In3Ga2Sn2 (C2/m) / OFR2 (remark: doubtful: it includes the strain energy of another functional's geometry) / enthalpy of formation: 0.08 eV/atom